First-principles data

When a Bi dopant on a Hf site (BiHf) in B1 hafnium(IV) carbide (substitution level 1/16) is calculated with HSE06, the substitution energy is 8.47 eV.
We ran r²SCAN+SOC on a Ga dopant on an In site (GaIn) in Nb3In intermetallic (space group P4/mmm) (substitution level 1/8) and found that its substitution energy is -0.33 eV.
When a sheet of W2S3Te (space group C2/m) (1 layer) is calculated with r²SCAN+D3(BJ), the cleaving energy is 0.46 J/m^2.
We ran PBEsol on an Er dopant on an Y site (ErY) in yttrium hafnium phosphide (Y2HfP3) (space group P-3m1) (substitution level 1/8) and found that its electronic DOS in a window of about ±0.4 eV centered on the Fermi energy is 0.462 states/eV per atom, its spin polarization P close to the Fermi level is -47.03 %, its total magnetization of the cell is 2.507 Bohr magnetons and its max. atomic spin moment ms is 2.538 Bohr magnetons.
We ran OFR2 on B2 neptunium monoarsenide and found that its magnetization M is 1.96 μB per atom.
We ran r2SCAN on a Te dopant on a S site (TeS) in Cu2B2SSe3 (space group C2) (substitution level 1/4) and found that its unit-cell parameter a is 10.90 angstrom, its b lattice parameter is 5.287 angstrom, its c-axis lattice parameter is 5.241 angstrom, its average of the 2 shortest interatomic distances from the doping site is 2.237 angstrom and its relative change in volume per atom is 2.949 %.
We ran r2SCAN on Sn substituting for As in Sc4PAsSb2 (space group P2/m) (1 in 4) and found that its substitution energy is 2.52 eV.
When a neutral Mo vacancy in MoRh2Cu (space group I4/mmm) (32-atom cell) is calculated with r2SCAN, the electronic DOS in a window of about ±0.4 eV centered on the Fermi energy is 0.719 states/eV per atom.
We ran HSE06 on a (010) thin film of thallium selenide (Tl2Se5) (approx. thickness 12 Å, S instead of the outermost Se) and found that its E_vac − E_VBM is 5.14 eV.
When Ti2NbPt3 intermetallic (space group Imma) is calculated with r2SCAN, the electronic DOS in a window of about ±0.4 eV centered on the Fermi energy is 0.684 states/eV per atom, the spin polarization P close to the Fermi level is 10.15 % and the max. atomic spin moment ms is 0.634 Bohr magnetons.
We ran LDA on a neutral Zn vacancy (site 6 of 7) in CdZn7O8 (space group P3m1) (64-atom cell, from the pure elements) (remark: doubtful: it includes the strain energy of another functional's geometry) and found that its defect formation enthalpy ΔHf is 5.78 eV.
When an Au dopant on an Ag site (AuAg) (next to 7 Ag and 6 Cu) in Ag5Cu3 intermetallic (space group Pmm2) (substitution level 1/20) is calculated with PBEsol, the electronic DOS in a window of about ±0.4 eV centered on the Fermi energy is 0.278 states/eV per atom.